| Compound | Symmetry | Case | Functional | Remark | Result |
|---|---|---|---|---|---|
| tetragonal Ca$_2$HfTiO$_6$ | I4/m | - | HSE06 hybrid DFT | doubtful | hole effective mass (harmonic mean over directions) 1.945 m_0 |
| monoclinic Na$_4$MgSi$_2$Se$_6$ | C2 | uniaxial [100] strain of -3%, laterally clamped | HSE06 hybrid DFT | doubtful | hole effective mass (harmonic mean over directions) 1.323 m_0 |
| orthorhombic KAuSe | Cmcm | - | DFT-LDA | doubtful: it relaxed to a cell whose proportions differ from the given one's by over 8% | hole effective mass (harmonic mean over directions) 0.664 m_0 |
| monoclinic HfZr$_2$S$_3$Se$_3$ | Cm | +1.6% (001) biaxial strain | r2SCAN+rVV10 | - | hole effective mass (harmonic mean over directions) 0.725 m_0 |
| SiGe | P-6m2 | -0.75% biaxial strain in the (10-10) plane | DFT (PBEsol) | doubtful: the gap is so narrow that the bands may be inverted | hole effective mass (harmonic mean over directions) 0.181 m_0 |
| rhombohedral Sn$_2$GeS$_6$ | R-3 | at a pressure of 4 GPa | rev-vdW-DF2 | - | hole effective mass (harmonic mean over directions) 0.563 m_0 |
| wolframite InNbO$_4$ | - | - | DFT (PBEsol) | - | hole effective mass (harmonic mean over directions) 1.943 m_0; median energy of optical transitions 6.572 eV |
| monoclinic Zn$_2$MoO$_4$ | C2/c | under uniaxial strain of -1.2% in the [010] direction | WC | - | hole effective mass (harmonic mean over directions) 0.314 m_0 |